Computed values

a learned potential, at 300 K with vibrations, on a structure that the potential relaxed and DFT didn't predicts that ZnAlSbTe in R3m has a volume at room temperature from a machine-learned potential including vibrational effects of 28.62 Å³/atom.

PBEsol+DMFT at 600 K with U = 6.6 eV and a fixed double counting gives Fe3Al2Ge4 in Cmcm (u: 6.6, double counting: fixed, bands: pbesol, kelvin: 600) a proportion of states on the magnetic ions at the poorer edge of the DMFT band gap, defined as 0 if the gap is absent or set by a broad band of 0.00 %.

r2SCAN predicts that L12 ScIn3 has a density of 7.14 g cm⁻³, an energy above the convex hull of competing phases of -18 meV/atom, a cohesive energy of the solid of 3.20 eV atom⁻¹ and a D(EF) of 0.52 per eV per atom.

r2SCAN gives HfFe3Co8Ga4 in R-3m a magnetic moment of 1.03 μB per atom.

r2SCAN+rVV10 gives diamond cubic Si in Fd-3m a G-modulus of 68.1 GPa and a tensile modulus of 166 GPa. Experimentally, Si (Fd-3m) has a shear modulus of 64.1 GPa and a Young's modulus of 160 GPa (diamond).

r2SCAN gives a (0001)-oriented surface of CaBePH in P3m1 (remark: may be polar) a surface energy σ of 0.97 J/m2.

r2SCAN gives a (001)-oriented surface of FeSbTe in P21/c a workfunction of 4.67 eV.

linear response in r2SCAN predicts that NbO in Pm-3m has an electron-phonon mass enhancement parameter λ at the r2SCAN level of 0.52.

r2SCAN predicts that a (3-2-11)-oriented surface of Y2Pd12Ge7 in P-3 has a workfunction of 4.47 eV.

HSE06, on the structure from r2SCAN+U, of the electrons alone, at long wavelengths gives gamma-Ni2SiO4 a refractive index of 1.950 and a refractive index anisotropy (Δn) of 0.000. As measured, Ni2SiO4 (orthorhombic, Pnma) has a refractive index of 1.987 (at 589 nm, middle principal value).

an optimally tuned hybrid (PBE-based, with a spin-orbit correction) predicts that Ba8Bi4O17 in Cm has a calculated smallest vertical gap minus fundamental gap at the optimally tuned hybrid level of 0.00 eV.

r2SCAN predicts that perovskite ErMnO3 has an energy gain of the lowest magnetic state found (collinear or noncollinear) over the trial's own order of 0.0 meV per magnetic atom, a non-collinear energy gain ΔE at fixed cell and atomic positions of 0.0 meV per magnetic atom, a noncollinear (NCL) energy gain ΔE vs. the lowest collinear (CL) state of 0.0 meV per magnetic atom, a noncoplanar stabilization energy relative to the most stable coplanar or collinear spin configuration of 0.0 meV per magnetic atom and an energy of the FM state above the lowest magnetic order (collinear or noncollinear) of 6 meV per magnetic atom.

HSE06 gives SrSeO4 in I41/a a calculated E_gap of 5.87 eV.

PBEsol+DMFT at 600 K, paramagnetic predicts that GaTi3N2 in P63/mmc has an effective mass enhancement from dynamical mean-field theory of 1.20, a DMFT-calculated electronic heat capacity coefficient per f.u. of 12.7 mJ/(mol K²), an instantaneous local moment from dynamical mean-field theory of 1.529 μ_B, a long-time local moment from DMFT of 0.15 μ_B and a DMFT spectral gap in the paramagnetic state of 0.0 eV.

r2SCAN+rVV10 predicts that Nb3Se2 in I4/mmm has an average volume per atom of 19.6 Å³/atom.

r2SCAN predicts that Mg2CoH5 in P4/nmm has a bulk modulus B0 of 77 GPa.